First-principles data

1. reaction Pt(MeCp)(CH3)* → Pt(MeCp)* + CH3* on Si-terminated PtSi(011) (axes b < a < c): harmonic transition-state theory on r2SCAN+rVV10//rev-vdW-DF2 (remark: the same calculation in rev-vdW-DF2 missed its lab check on barriers) log10 of the forward rate constant in s⁻¹ at 200 °C 11.6, log10 of the forward rate constant in s⁻¹ at 300 °C 11.9, log10 of the forward rate constant in s⁻¹ at 400 °C 12.0, log10 of the backward rate constant in site⁻¹ s⁻¹ at 300 °C and unit coverages -0.9
2. hydroxylated monoclinic HfO₂ (001) facet with 7.6 μ-OH groups per nm², surface Hf atom (bonded to 6 O, and to Cl of the adsorbate; 1.1 Å below the adsorbate-free surface's top heavy atom) beside the adsorbed product of the step O-H* + TaCl5 → O-TaCl4* + HCl, adsorbed at an areal density of 0.95/nm²: HSE06 ΔSCF on r2SCAN+rVV10 geometries (remark: its lab check passed, but had no case like this; its calibration, in a metal, may not carry over; the product may have lower forms; less sure for a transition metal in a compound) Hf 4f7/2 core ionization energy (relative to the vacuum level of the surface with no adsorbate, calibrated using one experimental peak) 21.72 eV
3. gas-phase dissociative ionization e⁻ + SnCl2(SMe2) → SnCl2⁺ + Me2S + 2 e⁻: PBE0-D3(BJ)//ωB97X-D3(BJ) (remark: not checked against measurements) thermodynamic threshold (T = 0 K) 10.76 eV
4. polar orthorhombic (Pca21) HfO2 with Be on 9.38% of the cation sites and compensating vacancies on 4.69% of the O sites, stress-free, one quasi-random Hf29Be3O61 cell, uniform polarization reversal with oxygen crossing the cation planes, through Pbcm: HSE06 on r2SCAN+rVV10 geometries (remark: not checked against measurements; the polar phase is strongly distorted; a more distorted form of the stress-free polar phase is lower; includes an atom's hop to another site) activation barrier for ferroelectric switching 148.1 meV per formula unit
5. gas-phase dissociative ionization e⁻ + BMe(OtBu) → B(OtBu) + CH3⁺ + 2 e⁻: B2GP-PLYP-D3(BJ)//ωB97X-D3(BJ) (remark: not checked against measurements) thermodynamic threshold (T = 0 K) 12.11 eV
6. In-Ga-Zn oxide (amorphous, 2:1:3 metal atomic ratio), Ga atom (bonded to 5 O; to 4 O without the defect; 3.83 Å from the defect) at an O vacancy holding one H (charge -1; as H on metal; the missing O was bonded to 2 In and 2 Zn; nearest metals Zn at 1.9 Å, In at 1.9 Å, Zn at 2.3 Å, In at 2.6 Å and Zn at 3.7 Å): r2SCAN (remark: such values missed their lab check; a learned potential made the glass; it may ionize in a larger cell; metals trap two of the electrons, and in HSE06 such forms are almost never as stable as charge +1; the sign means little, as η is near 1) C_Q (e²qQ/h) of ⁷¹Ga -9.2 MHz, ηQ 0.91
7. ZrO₂/SiO₂ gate stack on Si(001), O atom (bonded to 2 Si at 1.61 to 1.62 Å with an angle of 146°; 2.5 Å into the amorphous SiO2 from the Si/SiO2 interface at the channel's upper face) in a stack: PBEsol ΔSCF on HSE06 geometries (remark: atoms' shifts narrowly missed their lab check; one small model of the interface) O 1s core-level shift relative to the mean binding energy inside the amorphous SiO₂ on the channel's top face 0.00 eV, O 1s initial-state shift with respect to the average binding energy in the interior of the amorphous SiO₂ on top of the channel -0.05 eV, final-state contribution to the O 1s core-level shift relative to the mean line inside the amorphous SiO₂ on the upper face of the channel 0.05 eV
8. a-In-Zn-O (cation ratio In:Zn = 1:2), O atom (bonded to 2 In and 1 Zn at 1.89 to 2.11 Å), quenched structure 1, no defects: r2SCAN (remark: such values missed their lab check; a learned potential made the glass) nuclear quadrupole coupling constant C_Q of ¹⁷O 4.82 MHz, ηQ 0.12